Simulation summary

At the r²SCAN+rVV10 level, a polar o-phase (Pca21) Hf0.5Zr0.5O2 (101) film with 8 layers of metal ions and vacuum on both sides (P ∥ c, alternating Hf/Zr planes, 3 H2O(ads) per face and 1 H⁺ moved (P+ face → P− face) per 37 Å²) (remark: not checked against measurements; the bare film is only metastable; sensitive to the arrangement of H) shows a change in ionisation energy from the bare film (from the bulk band edge, mean of both faces) of -1.14 eV.
At the r²SCAN+rVV10 level, a polar o-phase (Pca21) ZrO2 (101) film with 8 layers of metal ions and vacuum on both sides (P ∥ c, 2 H2O(ads) per face, 37 Å² cell) (remark: not checked against measurements; the bare film is only metastable; it may have no barrier to the lower form; sensitive to the arrangement of H; only metastable) shows a change in ionisation energy from the bare film (from the bulk band edge, mean of both faces) of -0.84 eV.
At the r²SCAN+rVV10 level, a free-standing (101) film of 8 cation layers cut from polar orthorhombic (Pca21) HfO2 (polar axis c, with 1 H2O taken up on each face and 1 × (H⁺ taken off on the positive face and H⁺ added on the negative face) per 36 Å² cell) (remark: not checked against measurements; the bare film is only metastable; sensitive to the arrangement of H) shows a change in ionisation energy from the bare film (from the bulk band edge, mean of both faces) of -0.28 eV.